Relaxed structures from a DFT study of Ni at the Σ7 (321)[-111] symmetric tilt grain boundary in fcc Cu

They can include metastable forms and reference structures, such as a clean host or a free molecule. Learned potentials proposed many of the starting structures, and made any amorphous part.

A periodic cell (Cu199Ni), relaxed in r2SCAN with the first 32 atoms held:
200
Lattice="8.2576 -3.8621 0 8.2576 7.7243 0 0 0 24.3917" pbc="T T T"
Cu 5.228 -0.902 0.662
Cu 3.164 2.96 0.662
Cu 9.357 2.96 0.662
Cu 7.293 6.822 0.662
Cu 3.298 0.558 1.048
Cu 9.491 0.558 1.048
Cu 7.427 4.42 1.048
Cu 13.62 4.42 1.048
Cu 9.492 -2.159 1.667
Cu 7.427 1.703 1.667
Cu 13.621 1.704 1.667
Cu 11.556 5.566 1.667
Cu 7.43 -0.774 1.836
Cu 5.365 3.088 1.836
Cu 11.559 3.088 1.836
Cu 9.494 6.95 1.836
Cu 4.968 -0.919 22.712
Cu 11.162 -0.919 22.712
Cu 9.097 2.943 22.712
Cu 15.29 2.943 22.712
Cu 6.919 -2.384 23.582
Cu 4.854 1.478 23.582
Cu 11.048 1.478 23.582
Cu 8.983 5.34 23.582
Cu 0.879 0.191 23.867
Cu 7.073 0.191 23.867
Cu 5.008 4.053 23.867
Cu 11.202 4.053 23.867
Cu 2.865 -1.233 23.986
Cu 9.059 -1.233 23.986
Cu 6.994 2.629 23.986
Cu 13.188 2.629 23.986
Cu 7.43 -3.18 2.501
Cu 5.366 0.682 2.501
Cu 11.559 0.682 2.501
Cu 9.495 4.544 2.501
Cu 5.384 -1.781 3.008
Cu 3.319 2.081 3.008
Cu 9.513 2.081 3.009
Cu 7.449 5.944 3.008
Cu 3.284 -0.414 3.417
Cu 9.478 -0.414 3.416
Cu 7.414 3.449 3.417
Cu 13.607 3.449 3.417
Cu 7.428 0.919 3.95
Cu 5.363 4.781 3.95
Cu 1.234 0.919 3.951
Cu 11.556 4.782 3.951
Cu 7.436 -1.531 4.381
Cu 5.371 2.331 4.38
Cu 11.564 2.332 4.381
Cu 9.5 6.193 4.383
Cu 5.354 -0.142 4.891
Cu 11.547 -0.143 4.891
Cu 9.483 3.72 4.893
Cu 15.676 3.72 4.892
Cu 3.296 1.23 5.371
Cu 9.489 1.229 5.374
Cu 7.424 5.093 5.372
Cu 13.618 5.093 5.372
Cu 3.291 -1.253 5.818
Cu 9.484 -1.254 5.816
Cu 7.42 2.607 5.816
Cu 13.613 2.609 5.816
Cu 1.231 0.114 6.322
Cu 7.423 0.112 6.319
Cu 5.357 3.975 6.318
Cu 11.551 3.975 6.32
Cu 7.416 -2.356 6.806
Cu 5.35 1.507 6.803
Cu 11.543 1.507 6.803
Cu 9.479 5.37 6.807
Cu 5.357 -0.958 7.268
Cu 3.29 2.901 7.265
Cu 9.482 2.901 7.267
Cu 7.42 6.764 7.266
Cu 3.292 0.398 7.76
Cu 9.485 0.392 7.764
Cu 7.419 4.255 7.757
Cu 13.613 4.258 7.758
Cu 9.477 -2.084 8.192
Cu 7.41 1.769 8.188
Cu 13.603 1.771 8.188
Cu 11.541 5.635 8.19
Cu 7.431 -0.721 8.722
Cu 5.353 3.141 8.717
Cu 11.548 3.141 8.719
Cu 9.485 7.01 8.725
Cu 7.396 -3.157 9.249
Cu 11.518 0.705 9.248
Cu 5.328 0.712 9.255
Cu 9.459 4.567 9.251
Cu 5.367 -1.758 9.6
Cu 3.287 2.11 9.604
Cu 9.491 2.091 9.599
Cu 7.427 5.961 9.597
Cu 3.283 -0.49 10.137
Ni 9.478 -0.473 10.115
Cu 7.411 3.366 10.133
Cu 13.604 3.369 10.137
Cu 7.414 0.922 10.516
Cu 1.219 0.959 10.518
Cu 5.339 4.788 10.516
Cu 11.539 4.791 10.519
Cu 7.535 -1.466 11.351
Cu 5.459 2.392 11.391
Cu 11.646 2.389 11.392
Cu 9.584 6.259 11.38
Cu 5.309 -0.184 11.673
Cu 11.48 -0.185 11.657
Cu 9.431 3.677 11.673
Cu 15.63 3.681 11.668
Cu 3.324 1.241 11.792
Cu 9.504 1.233 11.784
Cu 7.444 5.104 11.787
Cu 13.65 5.106 11.791
Cu 0.963 0.895 12.856
Cu 7.157 0.905 12.859
Cu 5.085 4.756 12.855
Cu 11.285 4.76 12.858
Cu 2.897 -0.562 13.233
Cu 9.088 -0.569 13.219
Cu 7.027 3.308 13.239
Cu 13.221 3.3 13.23
Cu 4.959 -1.701 13.864
Cu 2.893 2.162 13.863
Cu 9.089 2.165 13.859
Cu 7.022 6.022 13.863
Cu 7.018 -3.09 14.032
Cu 4.955 0.775 14.03
Cu 11.144 0.773 14.025
Cu 9.084 4.638 14.033
Cu 7.021 -0.681 14.691
Cu 4.955 3.18 14.695
Cu 11.151 3.178 14.693
Cu 9.085 7.043 14.694
Cu 9.063 -2.079 15.197
Cu 7.001 1.783 15.2
Cu 13.192 1.781 15.199
Cu 11.129 5.644 15.201
Cu 2.906 0.415 15.607
Cu 9.099 0.413 15.601
Cu 7.034 4.277 15.61
Cu 13.228 4.275 15.607
Cu 4.956 -0.916 16.144
Cu 11.149 -0.916 16.143
Cu 9.085 2.945 16.143
Cu 15.277 2.945 16.144
Cu 7.011 -2.329 16.573
Cu 4.947 1.534 16.574
Cu 11.14 1.532 16.572
Cu 9.075 5.396 16.573
Cu 0.834 0.146 17.083
Cu 7.028 0.145 17.082
Cu 4.963 4.007 17.084
Cu 11.156 4.006 17.083
Cu 2.891 -1.227 17.563
Cu 9.085 -1.227 17.562
Cu 7.021 2.635 17.563
Cu 13.213 2.634 17.563
Cu 2.896 1.258 18.007
Cu 9.089 1.257 18.005
Cu 7.025 5.12 18.01
Cu 13.218 5.119 18.007
Cu 4.956 -0.108 18.51
Cu 11.15 -0.108 18.51
Cu 9.085 3.755 18.51
Cu 15.278 3.754 18.511
Cu 7.028 -1.502 18.995
Cu 4.964 2.36 18.996
Cu 11.157 2.36 18.996
Cu 9.092 6.223 18.996
Cu 9.088 -2.897 19.459
Cu 7.024 0.965 19.458
Cu 13.217 0.965 19.46
Cu 11.152 4.827 19.459
Cu 2.893 -0.389 19.949
Cu 9.086 -0.39 19.948
Cu 7.022 3.472 19.95
Cu 13.214 3.472 19.949
Cu 4.966 -1.765 20.381
Cu 2.901 2.098 20.381
Cu 9.094 2.097 20.38
Cu 7.03 5.96 20.382
Cu 7.02 -3.135 20.909
Cu 4.956 0.726 20.909
Cu 11.149 0.726 20.909
Cu 9.084 4.589 20.909
Cu 7.047 -0.7 21.444
Cu 4.982 3.162 21.445
Cu 11.175 3.162 21.444
Cu 9.111 7.024 21.445
Cu 9.077 -2.093 21.793
Cu 7.012 1.768 21.794
Cu 13.205 1.768 21.794
Cu 11.141 5.631 21.793
Cu 2.9 0.5 22.327
Cu 9.093 0.5 22.327
Cu 7.029 4.362 22.328
Cu 13.222 4.362 22.327

A periodic cell (Cu199Ni), relaxed in r2SCAN with the first 32 atoms held:
200
Lattice="8.2576 -3.8621 0 8.2576 7.7243 0 0 0 24.3917" pbc="T T T"
Cu 5.228 -0.902 0.662
Cu 3.164 2.96 0.662
Cu 9.357 2.96 0.662
Cu 7.293 6.822 0.662
Cu 3.298 0.558 1.048
Cu 9.491 0.558 1.048
Cu 7.427 4.42 1.048
Cu 13.62 4.42 1.048
Cu 9.492 -2.159 1.667
Cu 7.427 1.703 1.667
Cu 13.621 1.704 1.667
Cu 11.556 5.566 1.667
Cu 7.43 -0.774 1.836
Cu 5.365 3.088 1.836
Cu 11.559 3.088 1.836
Cu 9.494 6.95 1.836
Cu 4.968 -0.919 22.712
Cu 11.162 -0.919 22.712
Cu 9.097 2.943 22.712
Cu 15.29 2.943 22.712
Cu 6.919 -2.384 23.582
Cu 4.854 1.478 23.582
Cu 11.048 1.478 23.582
Cu 8.983 5.34 23.582
Cu 0.879 0.191 23.867
Cu 7.073 0.191 23.867
Cu 5.008 4.053 23.867
Cu 11.202 4.053 23.867
Cu 2.865 -1.233 23.986
Cu 9.059 -1.233 23.986
Cu 6.994 2.629 23.986
Cu 13.188 2.629 23.986
Cu 7.43 -3.18 2.501
Cu 5.366 0.682 2.501
Cu 11.559 0.682 2.5
Cu 9.495 4.544 2.5
Cu 5.384 -1.781 3.008
Cu 3.32 2.081 3.008
Cu 9.513 2.081 3.008
Cu 7.449 5.943 3.008
Cu 3.285 -0.414 3.417
Cu 9.478 -0.414 3.417
Cu 7.414 3.448 3.417
Cu 13.607 3.448 3.416
Cu 1.234 0.918 3.95
Cu 5.363 4.78 3.95
Cu 11.556 4.78 3.95
Cu 7.428 0.918 3.95
Cu 7.436 -1.532 4.382
Cu 5.372 2.33 4.382
Cu 11.565 2.329 4.381
Cu 9.5 6.191 4.381
Cu 5.355 -0.144 4.892
Cu 11.548 -0.144 4.89
Cu 9.483 3.717 4.891
Cu 15.676 3.719 4.891
Cu 3.297 1.229 5.37
Cu 9.49 1.229 5.371
Cu 7.425 5.091 5.372
Cu 13.618 5.091 5.371
Cu 3.291 -1.257 5.816
Cu 9.485 -1.257 5.816
Cu 7.42 2.606 5.817
Cu 13.614 2.606 5.816
Cu 1.23 0.11 6.318
Cu 7.424 0.11 6.32
Cu 5.359 3.973 6.318
Cu 11.552 3.971 6.319
Cu 7.415 -2.358 6.806
Cu 5.351 1.504 6.805
Cu 11.544 1.504 6.804
Cu 9.479 5.365 6.804
Cu 5.355 -0.963 7.267
Cu 3.29 2.899 7.265
Cu 9.484 2.898 7.269
Cu 7.419 6.762 7.268
Cu 3.292 0.391 7.757
Cu 9.486 0.392 7.758
Cu 7.421 4.254 7.759
Cu 13.613 4.254 7.759
Cu 9.476 -2.096 8.188
Cu 7.412 1.767 8.192
Cu 13.605 1.768 8.19
Cu 11.54 5.628 8.189
Cu 7.421 -0.723 8.722
Cu 5.357 3.139 8.716
Cu 11.549 3.137 8.719
Cu 9.485 6.999 8.717
Cu 7.392 -3.157 9.256
Cu 5.33 0.704 9.253
Cu 11.524 0.703 9.253
Cu 9.458 4.565 9.255
Cu 5.362 -1.764 9.599
Cu 3.299 2.098 9.598
Cu 9.493 2.095 9.606
Cu 7.428 5.96 9.602
Cu 3.281 -0.498 10.136
Cu 9.475 -0.499 10.135
Cu 7.411 3.365 10.138
Cu 13.603 3.364 10.139
Cu 1.211 0.921 10.518
Cu 7.405 0.924 10.526
Cu 5.342 4.785 10.521
Cu 11.534 4.783 10.521
Cu 7.524 -1.471 11.415
Cu 5.456 2.387 11.389
Cu 11.649 2.385 11.402
Cu 9.588 6.249 11.402
Cu 5.301 -0.184 11.674
Cu 11.499 -0.186 11.677
Cu 9.434 3.672 11.681
Cu 15.628 3.678 11.679
Cu 3.314 1.24 11.788
Cu 9.507 1.228 11.797
Cu 7.447 5.101 11.793
Cu 13.638 5.103 11.788
Cu 0.97 0.903 12.86
Cu 7.15 0.885 12.872
Cu 5.096 4.766 12.863
Cu 11.291 4.769 12.863
Cu 2.909 -0.555 13.242
Cu 7.028 3.295 13.234
Cu 13.227 3.309 13.241
Cu 9.076 -0.558 13.264
Cu 4.982 -1.693 13.864
Cu 2.897 2.161 13.864
Cu 9.09 2.162 13.867
Cu 7.029 6.033 13.865
Cu 7.029 -3.065 14.035
Cu 4.965 0.767 14.05
Cu 11.148 0.774 14.035
Cu 9.086 4.639 14.034
Ni 7.022 -0.673 14.71
Cu 4.959 3.18 14.696
Cu 11.152 3.182 14.694
Cu 9.091 7.046 14.695
Cu 9.056 -2.072 15.205
Cu 7.002 1.776 15.202
Cu 13.195 1.784 15.203
Cu 11.137 5.648 15.202
Cu 2.905 0.42 15.613
Cu 9.093 0.415 15.614
Cu 7.036 4.277 15.605
Cu 13.23 4.279 15.608
Cu 4.963 -0.912 16.139
Cu 11.148 -0.913 16.144
Cu 9.085 2.948 16.145
Cu 15.28 2.95 16.145
Cu 7.01 -2.322 16.569
Cu 4.946 1.536 16.576
Cu 11.139 1.536 16.574
Cu 9.078 5.399 16.572
Cu 0.835 0.149 17.084
Cu 7.027 0.142 17.07
Cu 4.963 4.008 17.083
Cu 11.158 4.01 17.083
Cu 2.894 -1.224 17.563
Cu 9.084 -1.226 17.566
Cu 7.02 2.636 17.562
Cu 13.215 2.637 17.563
Cu 2.896 1.26 18.009
Cu 9.088 1.258 18.01
Cu 7.025 5.121 18.007
Cu 13.219 5.121 18.006
Cu 4.957 -0.106 18.509
Cu 11.149 -0.106 18.511
Cu 9.085 3.756 18.51
Cu 15.279 3.757 18.509
Cu 7.028 -1.5 18.995
Cu 4.964 2.361 18.996
Cu 11.157 2.362 18.996
Cu 9.093 6.224 18.995
Cu 9.089 -2.896 19.46
Cu 7.024 0.964 19.454
Cu 13.217 0.966 19.458
Cu 11.153 4.829 19.458
Cu 2.893 -0.389 19.95
Cu 7.022 3.473 19.949
Cu 13.215 3.474 19.949
Cu 9.086 -0.389 19.95
Cu 4.966 -1.763 20.381
Cu 2.902 2.099 20.382
Cu 9.094 2.098 20.382
Cu 7.03 5.96 20.381
Cu 7.021 -3.135 20.908
Cu 4.957 0.727 20.909
Cu 11.149 0.727 20.909
Cu 9.085 4.589 20.909
Cu 7.047 -0.7 21.445
Cu 4.983 3.163 21.444
Cu 11.176 3.162 21.445
Cu 9.111 7.024 21.445
Cu 9.077 -2.094 21.794
Cu 7.012 1.768 21.792
Cu 13.205 1.769 21.794
Cu 11.141 5.631 21.793
Cu 2.9 0.5 22.327
Cu 9.093 0.5 22.327
Cu 7.029 4.362 22.327
Cu 13.222 4.362 22.327

A slab (Cu199Ni), relaxed in r2SCAN with the first 32 atoms held:
200
Lattice="8.2576 -3.8621 0 8.2576 7.7243 0 0 0 36.37" pbc="T T F"
Cu 4.974 -0.899 16.291
Cu 11.168 -0.899 16.291
Cu 9.103 2.963 16.291
Cu 15.297 2.963 16.291
Cu 6.921 -2.365 17.173
Cu 4.856 1.497 17.173
Cu 11.05 1.497 17.173
Cu 8.985 5.359 17.173
Cu 0.884 0.216 17.443
Cu 7.078 0.216 17.443
Cu 5.014 4.078 17.443
Cu 11.207 4.078 17.443
Cu 2.869 -1.207 17.562
Cu 9.063 -1.207 17.562
Cu 6.998 2.655 17.562
Cu 13.192 2.655 17.562
Cu 5.237 -0.889 18.631
Cu 11.431 -0.889 18.631
Cu 9.366 2.973 18.631
Cu 15.559 2.973 18.631
Cu 3.312 0.571 19.028
Cu 9.506 0.571 19.028
Cu 7.441 4.433 19.028
Cu 13.635 4.433 19.028
Cu 9.502 -2.153 19.629
Cu 7.438 1.709 19.629
Cu 13.631 1.709 19.629
Cu 11.566 5.571 19.629
Cu 7.442 -0.772 19.793
Cu 5.377 3.09 19.793
Cu 11.571 3.09 19.793
Cu 9.506 6.952 19.793
Cu 9.121 -2.836 6.522
Cu 7.054 1.021 6.516
Cu 13.252 1.024 6.515
Cu 11.187 4.884 6.513
Cu 2.896 -0.377 6.907
Cu 9.082 -0.379 6.919
Cu 7.022 3.488 6.906
Cu 13.221 3.491 6.91
Cu 4.96 -1.743 7.316
Cu 2.883 2.117 7.331
Cu 9.085 2.116 7.315
Cu 7.026 5.981 7.32
Cu 7.019 -3.133 7.769
Cu 4.945 0.723 7.762
Cu 11.14 0.727 7.758
Cu 9.075 4.59 7.761
Cu 7.005 -0.695 8.232
Cu 4.93 3.172 8.226
Cu 11.125 3.172 8.225
Cu 9.062 7.049 8.238
Ni 9.064 -2.032 8.753
Cu 7.001 1.829 8.768
Cu 13.194 1.832 8.768
Cu 11.129 5.694 8.766
Cu 9.08 0.449 9.23
Cu 2.877 0.467 9.228
Cu 7.019 4.322 9.229
Cu 13.215 4.325 9.23
Cu 4.957 -0.915 9.698
Cu 11.14 -0.922 9.696
Cu 9.087 2.941 9.699
Cu 15.28 2.942 9.701
Cu 7.031 -2.301 10.169
Cu 4.95 1.562 10.174
Cu 11.146 1.559 10.174
Cu 9.083 5.424 10.176
Cu 0.828 0.176 10.639
Cu 7.02 0.167 10.647
Cu 4.954 4.028 10.644
Cu 11.152 4.03 10.643
Cu 2.897 -1.205 11.131
Cu 9.088 -1.214 11.118
Cu 7.024 2.653 11.131
Cu 13.218 2.655 11.133
Cu 2.895 1.279 11.6
Cu 9.088 1.276 11.598
Cu 7.025 5.139 11.6
Cu 13.222 5.143 11.597
Cu 4.958 -0.092 12.082
Cu 11.151 -0.095 12.081
Cu 9.088 3.768 12.081
Cu 15.282 3.768 12.08
Cu 7.031 -1.477 12.573
Cu 4.965 2.385 12.575
Cu 11.16 2.384 12.573
Cu 9.097 6.248 12.572
Cu 9.09 -2.876 13.033
Cu 7.026 0.985 13.035
Cu 13.218 0.985 13.034
Cu 11.155 4.848 13.032
Cu 2.896 -0.372 13.524
Cu 9.089 -0.374 13.519
Cu 7.024 3.489 13.523
Cu 13.218 3.49 13.523
Cu 4.97 -1.743 13.963
Cu 2.905 2.119 13.964
Cu 9.099 2.119 13.963
Cu 7.035 5.982 13.963
Cu 7.026 -3.117 14.482
Cu 4.962 0.745 14.484
Cu 11.155 0.744 14.481
Cu 9.09 4.607 14.481
Cu 7.052 -0.683 15.021
Cu 4.987 3.179 15.022
Cu 11.181 3.179 15.021
Cu 9.117 7.042 15.021
Cu 9.081 -2.076 15.37
Cu 7.018 1.786 15.371
Cu 13.21 1.786 15.37
Cu 11.145 5.648 15.37
Cu 2.907 0.519 15.898
Cu 9.101 0.518 15.896
Cu 7.036 4.381 15.897
Cu 13.229 4.381 15.898
Cu 7.445 -3.176 20.478
Cu 5.38 0.687 20.478
Cu 11.574 0.686 20.479
Cu 9.509 4.548 20.478
Cu 5.397 -1.774 20.98
Cu 3.333 2.088 20.98
Cu 9.527 2.088 20.98
Cu 7.462 5.95 20.98
Cu 3.298 -0.412 21.389
Cu 9.492 -0.412 21.389
Cu 7.427 3.45 21.389
Cu 13.62 3.45 21.389
Cu 1.249 0.926 21.916
Cu 7.443 0.925 21.916
Cu 5.378 4.788 21.917
Cu 11.571 4.787 21.917
Cu 7.452 -1.522 22.347
Cu 5.387 2.341 22.348
Cu 11.581 2.34 22.348
Cu 9.516 6.202 22.347
Cu 5.369 -0.141 22.867
Cu 11.562 -0.141 22.867
Cu 9.498 3.721 22.867
Cu 15.691 3.721 22.867
Cu 3.313 1.232 23.336
Cu 9.506 1.232 23.336
Cu 7.441 5.095 23.336
Cu 13.635 5.095 23.336
Cu 3.307 -1.25 23.793
Cu 9.5 -1.25 23.793
Cu 7.436 2.612 23.793
Cu 13.629 2.612 23.793
Cu 1.245 0.122 24.289
Cu 7.438 0.122 24.289
Cu 5.374 3.985 24.29
Cu 11.567 3.985 24.29
Cu 7.438 -2.351 24.763
Cu 5.373 1.511 24.763
Cu 11.567 1.511 24.763
Cu 9.502 5.373 24.763
Cu 5.371 -0.978 25.247
Cu 3.306 2.884 25.247
Cu 9.5 2.884 25.247
Cu 7.435 6.747 25.247
Cu 3.305 0.395 25.724
Cu 9.499 0.395 25.724
Cu 7.434 4.257 25.723
Cu 13.628 4.257 25.724
Cu 9.493 -2.077 26.192
Cu 7.428 1.785 26.192
Cu 13.622 1.785 26.192
Cu 11.557 5.647 26.192
Cu 7.433 -0.692 26.677
Cu 5.369 3.17 26.677
Cu 11.562 3.17 26.677
Cu 9.498 7.032 26.677
Cu 7.427 -3.172 27.141
Cu 5.363 0.69 27.141
Cu 11.556 0.69 27.141
Cu 9.492 4.552 27.141
Cu 5.343 -1.805 27.608
Cu 3.279 2.057 27.607
Cu 9.472 2.057 27.607
Cu 7.408 5.919 27.607
Cu 3.273 -0.462 28.144
Cu 9.466 -0.462 28.144
Cu 7.401 3.4 28.144
Cu 13.595 3.4 28.145
Cu 1.221 0.951 28.614
Cu 7.414 0.951 28.614
Cu 5.35 4.813 28.614
Cu 11.543 4.813 28.614
Cu 7.426 -1.518 29.062
Cu 5.362 2.344 29.062
Cu 11.555 2.344 29.062
Cu 9.491 6.206 29.061
Cu 5.359 -0.147 29.466
Cu 11.552 -0.148 29.466
Cu 9.488 3.715 29.466
Cu 15.681 3.715 29.466
Cu 3.329 1.246 29.863
Cu 9.523 1.246 29.862
Cu 7.458 5.108 29.862
Cu 13.651 5.108 29.863

A slab (Cu199Ni), relaxed in r2SCAN with the first 32 atoms held:
200
Lattice="8.2576 -3.8621 0 8.2576 7.7243 0 0 0 36.37" pbc="T T F"
Cu 4.974 -0.899 16.291
Cu 11.168 -0.899 16.291
Cu 9.103 2.963 16.291
Cu 15.297 2.963 16.291
Cu 6.921 -2.365 17.173
Cu 4.856 1.497 17.173
Cu 11.05 1.497 17.173
Cu 8.985 5.359 17.173
Cu 0.884 0.216 17.443
Cu 7.078 0.216 17.443
Cu 5.014 4.078 17.443
Cu 11.207 4.078 17.443
Cu 2.869 -1.207 17.562
Cu 9.063 -1.207 17.562
Cu 6.998 2.655 17.562
Cu 13.192 2.655 17.562
Cu 5.237 -0.889 18.631
Cu 11.431 -0.889 18.631
Cu 9.366 2.973 18.631
Cu 15.559 2.973 18.631
Cu 3.312 0.571 19.028
Cu 9.506 0.571 19.028
Cu 7.441 4.433 19.028
Cu 13.635 4.433 19.028
Cu 9.502 -2.153 19.629
Cu 7.438 1.709 19.629
Cu 13.631 1.709 19.629
Cu 11.566 5.571 19.629
Cu 7.442 -0.772 19.793
Cu 5.377 3.09 19.793
Cu 11.571 3.09 19.793
Cu 9.506 6.952 19.793
Cu 9.113 -2.842 6.508
Cu 7.049 1.021 6.508
Cu 13.242 1.021 6.508
Cu 11.178 4.883 6.509
Cu 2.887 -0.374 6.901
Cu 9.08 -0.374 6.901
Cu 7.016 3.488 6.901
Cu 13.209 3.488 6.901
Cu 4.952 -1.746 7.31
Cu 2.887 2.116 7.31
Cu 9.081 2.116 7.31
Cu 7.016 5.979 7.31
Cu 7.005 -3.139 7.754
Cu 4.94 0.723 7.754
Cu 11.133 0.723 7.755
Cu 9.069 4.585 7.754
Cu 6.991 -0.691 8.222
Cu 4.927 3.172 8.222
Cu 11.12 3.171 8.222
Cu 9.056 7.034 8.222
Cu 9.062 -2.032 8.763
Cu 6.997 1.83 8.763
Cu 13.191 1.83 8.763
Cu 11.126 5.692 8.763
Cu 2.887 0.459 9.226
Cu 9.08 0.459 9.226
Cu 7.016 4.321 9.226
Cu 13.209 4.321 9.226
Cu 4.957 -0.92 9.695
Cu 11.15 -0.92 9.695
Cu 9.085 2.942 9.695
Cu 15.279 2.942 9.695
Cu 7.018 -2.303 10.172
Cu 4.953 1.559 10.172
Cu 11.146 1.559 10.172
Cu 9.082 5.421 10.172
Cu 0.829 0.165 10.643
Cu 7.022 0.165 10.642
Cu 4.957 4.028 10.643
Cu 11.151 4.027 10.643
Cu 2.896 -1.209 11.13
Cu 9.09 -1.209 11.13
Cu 7.025 2.653 11.13
Cu 13.219 2.653 11.13
Cu 2.897 1.277 11.598
Cu 9.09 1.277 11.598
Cu 7.026 5.139 11.598
Cu 13.219 5.14 11.598
Cu 4.96 -0.094 12.08
Cu 11.153 -0.094 12.08
Cu 9.089 3.768 12.081
Cu 15.282 3.768 12.08
Cu 7.032 -1.478 12.573
Cu 4.968 2.384 12.573
Cu 11.161 2.384 12.573
Cu 9.096 6.246 12.573
Cu 9.091 -2.877 13.033
Cu 7.026 0.985 13.033
Cu 13.22 0.985 13.034
Cu 11.155 4.847 13.033
Cu 2.897 -0.373 13.524
Cu 9.09 -0.373 13.523
Cu 7.025 3.489 13.523
Cu 13.219 3.489 13.523
Cu 4.971 -1.743 13.963
Cu 2.906 2.119 13.963
Cu 9.1 2.119 13.963
Cu 7.035 5.981 13.963
Cu 7.027 -3.118 14.481
Cu 4.962 0.744 14.481
Cu 11.155 0.744 14.481
Cu 9.091 4.606 14.481
Cu 7.052 -0.683 15.02
Cu 4.987 3.179 15.02
Cu 11.181 3.179 15.02
Cu 9.117 7.041 15.02
Cu 9.081 -2.077 15.37
Cu 7.017 1.785 15.37
Cu 13.21 1.786 15.37
Cu 11.146 5.648 15.371
Cu 2.907 0.519 15.898
Cu 9.1 0.519 15.898
Cu 7.036 4.381 15.897
Cu 13.229 4.381 15.898
Cu 7.444 -3.176 20.478
Cu 5.38 0.687 20.478
Cu 11.573 0.687 20.479
Cu 9.509 4.549 20.478
Cu 5.397 -1.774 20.98
Cu 3.333 2.089 20.981
Cu 9.527 2.088 20.98
Cu 7.462 5.951 20.98
Cu 3.297 -0.412 21.389
Cu 9.491 -0.412 21.389
Cu 13.619 3.45 21.388
Cu 7.427 3.45 21.387
Cu 1.249 0.926 21.916
Cu 7.443 0.926 21.916
Cu 5.378 4.788 21.915
Cu 11.571 4.787 21.916
Cu 7.451 -1.521 22.347
Cu 5.387 2.341 22.347
Cu 9.515 6.203 22.347
Cu 11.58 2.339 22.351
Cu 5.369 -0.14 22.868
Cu 11.562 -0.14 22.868
Cu 9.497 3.721 22.866
Cu 15.689 3.722 22.866
Cu 3.313 1.234 23.337
Cu 9.506 1.233 23.335
Cu 7.44 5.095 23.335
Cu 13.634 5.094 23.335
Cu 3.306 -1.251 23.793
Cu 9.502 -1.251 23.793
Cu 7.435 2.613 23.791
Cu 13.627 2.61 23.793
Cu 1.244 0.121 24.288
Cu 7.441 0.124 24.289
Cu 5.373 3.985 24.287
Cu 11.565 3.983 24.289
Cu 7.438 -2.349 24.76
Cu 5.374 1.514 24.762
Cu 11.565 1.506 24.774
Cu 9.502 5.373 24.761
Cu 5.372 -0.977 25.245
Cu 9.498 2.885 25.243
Cu 7.432 6.747 25.245
Cu 3.307 2.894 25.251
Cu 3.306 0.397 25.72
Cu 9.51 0.396 25.724
Cu 7.433 4.258 25.721
Cu 13.628 4.257 25.722
Cu 9.495 -2.077 26.186
Cu 7.429 1.788 26.189
Cu 13.613 1.781 26.192
Cu 11.559 5.645 26.19
Cu 7.438 -0.689 26.672
Cu 5.361 3.177 26.674
Cu 11.564 3.16 26.672
Cu 9.5 7.033 26.674
Cu 7.431 -3.17 27.136
Cu 5.365 0.693 27.138
Ni 11.561 0.691 27.141
Cu 9.496 4.55 27.137
Cu 5.348 -1.804 27.604
Cu 3.283 2.069 27.598
Cu 9.484 2.051 27.598
Cu 7.41 5.92 27.601
Cu 3.278 -0.459 28.137
Cu 9.48 -0.453 28.127
Cu 7.408 3.398 28.137
Cu 13.601 3.403 28.139
Cu 1.231 0.956 28.607
Cu 7.421 0.952 28.608
Cu 5.346 4.812 28.592
Cu 11.549 4.81 28.611
Cu 11.555 2.336 29.035
Cu 7.439 -1.513 29.054
Cu 5.372 2.343 29.058
Cu 9.497 6.206 29.056
Cu 11.56 -0.146 29.443
Cu 5.368 -0.145 29.462
Cu 9.493 3.714 29.46
Cu 15.692 3.717 29.459
Cu 3.339 1.249 29.855
Cu 9.522 1.248 29.856
Cu 7.457 5.107 29.851
Cu 13.663 5.111 29.857
